Formula & System & Method & Remark & ΔE vs. bulk m-phase (P21/c) and free H2O at 0 K [meV per cation] & Bulk energy difference ΔE, parent phase minus monoclinic (P21/c) phase [meV per cation] \\
\hline
a free-standing (101) film of 8 cation layers cut from non-polar orthorhombic (Pbcn) HfO2 & indexed on a 4.9 × 5.7 × 5.2 Å cell, with 3 H2O taken up on each face per 41 Å² cell & LDA on r²SCAN+rVV10 geometries & not checked against measurements & 54.9 & 184.9 \\
slab model of the tetragonal ZrO2 (110) surface (P42/nmc, free-standing, 4 cation layers) & Miller indices referred to a 3.6 × 3.6 × 5.2 Å cell, 2 H2O adsorbed per 26 Å² surface cell on each side & one-shot HSE06 on r²SCAN+rVV10 orbitals and geometries & not checked against measurements & 50.0 & 96.6 \\